Calculated properties

With SevenNet-0 (machine-learned potential), we obtain for the (11-20) face of CuPt-ordered InAs0.5Sb0.5 (#160) (thickness t = 4.5 Å) a surface energy σ of 0.29 J/m2.
With r2SCAN, we obtain for the (110) face of B2 TiCo (#221) (thickness t = 10.5 Å) (remark: doubtful) a D(E) averaged from about 0.2 eV below to about 0.2 eV above E_F of 0.604 states/eV per atom, a spin polarization near E_F of 32.81 % and a maximum site-projected spin moment of 1.361 μB.